single Cu adatom at an Bi-substituted A-type step of Cu(111), with every second edge atom replaced by Bi by transition-state theory on RPBE with r2SCAN+rVV10's prefactor (remark: the same calculation in r2SCAN+rVV10 missed its lab check on barriers; the adatom is metastable, as it's lower once it enters or rearranges the surface; the added element's arrangement is assumed; only a scale, as the barrier is under 3 kT) -> rate per path of hopping on the terrace (25 °C) 1.3e+11 s⁻¹, rate per path of hopping on the terrace (100 °C) 2.3e+11 s⁻¹, rate per path of hopping on the terrace (250 °C) 4.2e+11 s⁻¹, rate per path of hopping on the terrace (400 °C) 5.9e+11 s⁻¹